Calculated properties

Task: estimate the DFT (r2SCAN) result for Ti impurity at the Sigma 11 (113) symmetric tilt boundary about [1-10] in fcc Cu (on the Cu site under the strongest compression, 1 solute/0.85 nm²) (remark: this method missed its lab check).
Answer: dopant or impurity segregation energy, bulk Cu substitutional site as zero (negative if trapped) -0.01 eV